We ran r2SCAN+rVV10 on HgC2N2 (No. 122) and found that its magnetization M is 0.00 μB/atom.

We ran r2SCAN+U on monoclinic LiMnO2 (C2/m) and found that its magnetization M is 0.00 μB/atom.

When AuYO2 (No. 194) is calculated with DFT-HSE06, the magnetization M is 0.00 μB/atom.

We ran DFT-r2SCAN on ScSBr (No. 59) and found that its magnetization M is 0.00 μB/atom.